HSE06 on r2SCAN geometries gives an O atom (bonded to 2 In and 2 Ga; to 1 In and 2 Ga without the defect; 3.99 Å from the defect) at an O vacancy (charge +2; the missing O was bonded to 2 In, 1 Ga and 1 Zn; nearest metals In at 2.0 Å, Zn at 2.0 Å, In at 2.4 Å, Ga at 2.6 Å and Ga at 3.6 Å) in amorphous indium gallium zinc oxide with an atomic ratio of In:Ga:Zn = 2:3:1 (remark: such values missed their lab check; a learned potential made the glass) a ¹⁷O QCC (C_Q) of 3.31 MHz. LAK on r2SCAN geometries gives an O atom (bonded to 4 In; 2.66 Å from the defect) at an O vacancy holding two H (charge +2; as one H on metal and a hydroxyl; the missing O was bonded to 4 In; nearest metals In at 1.9 Å, In at 2.0 Å, In at 2.4 Å, In at 2.6 Å and In at 3.3 Å) in amorphous In-Zn oxide (In:Zn = 2:1) (remark: such values missed their lab check; a learned potential made the glass; includes a lasting rearrangement of the glass) a ¹⁷O QCC (C_Q) of -2.06 MHz. HSE06 on r2SCAN geometries predicts that an O atom (bonded to 2 In and 1 Ga at 1.84 to 2.15 Å) in amorphous In-Ga-Zn oxide (In:Ga:Zn = 3:2:1) (defect-free, quenched sample 3) (remark: such values missed their lab check; a learned potential made the glass) has a ¹⁷O QCC (C_Q) of 4.87 MHz. LAK on r2SCAN geometries gives an O atom (bonded to 1 In and 3 Zn; 3.59 Å from the defect) at an O vacancy (charge +2; the missing O was bonded to 1 In, 1 Ga and 1 Zn; nearest metals Zn at 2.7 Å, Zn at 2.7 Å, Ga at 2.8 Å, In at 3.1 Å and Ga at 3.6 Å) in amorphous indium gallium zinc oxide with an atomic ratio of In:Ga:Zn = 2:1:2 (remark: such values missed their lab check; a learned potential made the glass; includes a lasting rearrangement of the glass) a ¹⁷O QCC (C_Q) of -1.90 MHz. r²SCAN gives an O atom (of a hydroxyl; neighbours In at 2.12 Å (which has 4 O), In at 2.32 Å (5 O), In at 2.60 Å (6 O); H at 0.973 Å; 0.97 Å from the defect) at interstitial H (charge +1; as a hydroxyl; nearest metals In at 2.5 Å, In at 2.7 Å, In at 2.8 Å, Zn at 2.9 Å and Zn at 3.1 Å) in amorphous indium gallium zinc oxide with an atomic ratio of In:Ga:Zn = 2:1:3 (remark: such values missed their lab check; a learned potential made the glass) a ¹⁷O QCC (C_Q) of -5.81 MHz and an electric field gradient asymmetry parameter of 0.79. LAK on r2SCAN geometries gives an O atom (bonded to 3 In and 1 Ga; 3.74 Å from the defect) at interstitial H (charge +1; as a hydroxyl; nearest metals In at 2.6 Å, In at 2.6 Å, In at 2.6 Å, In at 2.8 Å and In at 3.2 Å) in amorphous In-Ga oxide (In:Ga = 3:1) (remark: such values missed their lab check; a learned potential made the glass; includes a lasting rearrangement of the glass) a ¹⁷O QCC (C_Q) of 2.41 MHz. HSE06 on r2SCAN geometries gives an O atom (bonded to 2 Ga and 1 Zn at 1.84 to 1.97 Å) in Ga-Zn-O in the amorphous phase (Ga:Zn at. ratio 5:1) (sample 5, generated by quenching, no defect introduced) (remark: such values missed their lab check; a learned potential made the glass) a ¹⁷O QCC (C_Q) of 5.73 MHz. r²SCAN predicts that an O atom (bonded to 2 Ga and 1 Zn; 3.75 Å from the defect) at interstitial H (charge +1; as a hydroxyl; nearest metals Ga at 2.4 Å, Zn at 2.5 Å, Ga at 2.6 Å, Ga at 3.0 Å and Ga at 3.1 Å) in Ga-Zn-O in the amorphous phase (Ga:Zn at. ratio 2:1) (remark: such values missed their lab check; a learned potential made the glass) has a ¹⁷O QCC (C_Q) of 5.23 MHz and an electric field gradient asymmetry parameter of 0.34. LAK on r2SCAN geometries gives an O atom (bonded to 1 Ga and 3 Zn; 3.80 Å from the defect) at an O vacancy (charge +2; the missing O was bonded to 1 Ga and 3 Zn; nearest metals Ga at 2.0 Å, Zn at 2.1 Å, Zn at 2.7 Å, Zn at 2.8 Å and Ga at 3.4 Å) in amorphous indium gallium zinc oxide with an atomic ratio of In:Ga:Zn = 1:3:6 (remark: such values missed their lab check; a learned potential made the glass; the sign means little, as η is near 1) a ¹⁷O QCC (C_Q) of -1.22 MHz. r²SCAN gives an O atom (bonded to 3 In at 2.07 to 2.20 Å) in amorphous In-Ga oxide (In:Ga = 2:1) (defect-free, quenched sample 4) (remark: such values missed their lab check; a learned potential made the glass) a ¹⁷O QCC (C_Q) of 2.62 MHz and an electric field gradient asymmetry parameter of 0.15. r²SCAN predicts that an O atom (bonded to 4 Zn at 1.91 to 2.12 Å) in Ga-Zn-O in the amorphous phase (Ga:Zn at. ratio 1:5) (sample 4, generated by quenching, no defect introduced) (remark: such values missed their lab check; a learned potential made the glass; the sign means little, as η is near 1) has a ¹⁷O QCC (C_Q) of -1.56 MHz and an electric field gradient asymmetry parameter of 0.99. HSE06 on r2SCAN geometries gives an O atom (bonded to 4 Zn; 3.49 Å from the defect) at interstitial H (charge +1; as a hydroxyl; nearest metals Ga at 2.2 Å, Ga at 2.4 Å, Zn at 2.5 Å, Zn at 2.7 Å and Zn at 2.9 Å) in Ga-Zn-O in the amorphous phase (Ga:Zn at. ratio 1:2) (remark: such values missed their lab check; a learned potential made the glass; the sign means little, as η is near 1) a ¹⁷O QCC (C_Q) of -1.33 MHz. HSE06 on r2SCAN geometries predicts that an O atom (bonded to 1 In and 2 Ga; 3.98 Å from the defect) at interstitial H (charge +1; as a hydroxyl; nearest metals Ga at 2.4 Å, In at 2.6 Å, Zn at 2.7 Å, Ga at 2.9 Å and Zn at 3.4 Å) in amorphous InGaZnO4 of low density (5.24 g/cm³) (remark: such values missed their lab check; a learned potential made the glass) has a ¹⁷O QCC (C_Q) of 4.26 MHz. r²SCAN gives an O atom (bonded to 2 In and 1 Ga at 1.86 to 2.15 Å) in amorphous indium gallium zinc oxide with an atomic ratio of In:Ga:Zn = 1:3:2 (sample 8, generated by quenching, no defect introduced) (remark: such values missed their lab check; a learned potential made the glass) a ¹⁷O QCC (C_Q) of 4.82 MHz and an electric field gradient asymmetry parameter of 0.38. LAK on r2SCAN geometries predicts that an O atom (bonded to 3 In and 1 Zn; 3.00 Å from the defect) at an O vacancy (charge +2; the missing O was bonded to 2 In and 2 Zn; nearest metals Zn at 2.1 Å, In at 2.3 Å, Zn at 2.5 Å, In at 3.0 Å and In at 3.6 Å) in In-Zn-O in the amorphous phase (In:Zn at. ratio 1:1) (remark: such values missed their lab check; a learned potential made the glass; includes a lasting rearrangement of the glass; the sign means little, as η is near 1) has a ¹⁷O QCC (C_Q) of -3.08 MHz. r²SCAN predicts that an O atom (bonded to 3 In at 2.05 to 2.08 Å) in amorphous indium gallium zinc oxide with an atomic ratio of In:Ga:Zn = 5:1:6 (sample 5, generated by quenching, no defect introduced) (remark: such values missed their lab check; a learned potential made the glass) has a ¹⁷O QCC (C_Q) of 5.24 MHz and an electric field gradient asymmetry parameter of 0.60. LAK on r2SCAN geometries predicts that an O atom (bonded to 1 In, 1 Ga and 2 Zn; 2.74 Å from the defect) at an O vacancy holding two H (charge 0; as two H on metals; the missing O was bonded to 2 In and 2 Zn; nearest metals Zn at 1.8 Å, In at 2.2 Å, In at 2.4 Å, Zn at 2.6 Å and Ga at 3.3 Å) in amorphous indium gallium zinc oxide with an atomic ratio of In:Ga:Zn = 1:1:2 (remark: such values missed their lab check; a learned potential made the glass) has a ¹⁷O QCC (C_Q) of -1.31 MHz. LAK on r2SCAN geometries predicts that an O atom (bonded to 1 In and 3 Zn; 3.06 Å from the defect) at an O vacancy holding two H (charge 0; as two H on metals; the missing O was bonded to 1 In and 3 Zn; nearest metals Zn at 1.9 Å, Zn at 2.0 Å, In at 2.1 Å, Zn at 2.7 Å and Zn at 2.9 Å) in amorphous In-Zn oxide (In:Zn = 1:2) (remark: such values missed their lab check; a learned potential made the glass) has a ¹⁷O QCC (C_Q) of 1.42 MHz. r²SCAN gives an O atom (bonded to 3 Ga; 3.00 Å from the defect) at an O vacancy holding two H (charge +2; as one H on metal and a hydroxyl; the missing O was bonded to 3 Ga; nearest metals Ga at 1.8 Å, Ga at 2.1 Å, Ga at 2.1 Å, Ga at 3.1 Å and Ga at 3.6 Å) in In-Ga-O in the amorphous phase (In:Ga at. ratio 1:5) (remark: such values missed their lab check; a learned potential made the glass) a ¹⁷O QCC (C_Q) of 2.42 MHz and an electric field gradient asymmetry parameter of 0.31. r²SCAN gives an O atom (bonded to 3 In; 2.80 Å from the defect) at an O vacancy holding one H (charge +1; as H on metal; the missing O was bonded to 4 In; nearest metals In at 2.1 Å, In at 2.2 Å, In at 2.2 Å, In at 2.4 Å and In at 3.8 Å) in In-Zn-O in the amorphous phase (In:Zn at. ratio 5:1) (remark: such values missed their lab check; a learned potential made the glass; includes a lasting rearrangement of the glass) a ¹⁷O QCC (C_Q) of 6.19 MHz and an electric field gradient asymmetry parameter of 0.30. r²SCAN gives an O atom (bonded to 2 Ga and 1 Zn; 2.67 Å from the defect) at interstitial H (charge -1; as H on metal; nearest metals Ga at 1.6 Å, Ga at 2.1 Å, In at 3.1 Å, Ga at 3.3 Å and Ga at 3.4 Å) in amorphous indium gallium zinc oxide with an atomic ratio of In:Ga:Zn = 1:4:1 (remark: such values missed their lab check; a learned potential made the glass; usually not the lowest form at this charge; includes a lasting rearrangement of the glass) a ¹⁷O QCC (C_Q) of 5.91 MHz and an electric field gradient asymmetry parameter of 0.20. HSE06 on r2SCAN geometries gives an O atom (bonded to 4 In at 2.14 to 2.19 Å) in amorphous indium gallium zinc oxide with an atomic ratio of In:Ga:Zn = 10:1:1 (sample 5, generated by quenching, no defect introduced) (remark: such values missed their lab check; a learned potential made the glass) a ¹⁷O QCC (C_Q) of 2.56 MHz. LAK on r2SCAN geometries predicts that an O atom (bonded to 1 In and 2 Ga; 3.28 Å from the defect) at an O vacancy holding one H (charge +1; as H on metal; the missing O was bonded to 3 In and 1 Ga; nearest metals Ga at 1.9 Å, In at 2.1 Å, In at 2.3 Å, In at 2.7 Å and In at 3.6 Å) in In-Ga-O in the amorphous phase (In:Ga at. ratio 1:2) (remark: such values missed their lab check; a learned potential made the glass) has a ¹⁷O QCC (C_Q) of 3.93 MHz. r²SCAN predicts that an O atom (bonded to 2 In and 2 Zn; 3.58 Å from the defect) at an O vacancy holding two H (charge +2; as one H on metal and a hydroxyl; the missing O was bonded to 3 In and 1 Zn; nearest metals Zn at 1.7 Å, In at 2.0 Å, In at 2.6 Å, In at 3.0 Å and In at 3.6 Å) in In-Zn-O in the amorphous phase (In:Zn at. ratio 1:3) (remark: such values missed their lab check; a learned potential made the glass) has a ¹⁷O QCC (C_Q) of -2.02 MHz and an electric field gradient asymmetry parameter of 0.89. r²SCAN predicts that an O atom (bonded to 3 In; 3.20 Å from the defect) at interstitial H (charge +1; as a hydroxyl; nearest metals Ga at 2.4 Å, In at 2.6 Å, Ga at 2.6 Å, In at 2.9 Å and In at 2.9 Å) in amorphous In-Ga-Zn oxide (In:Ga:Zn = 3:1:1) (remark: such values missed their lab check; a learned potential made the glass) has a ¹⁷O QCC (C_Q) of 4.69 MHz and an electric field gradient asymmetry parameter of 0.41.